Computed values

| formula | space group | theory | average volume per atom [Å³ per atom] |
|---|---|---|---|
| CsKH2Cl4 | I422 | r2SCAN | 27.4 |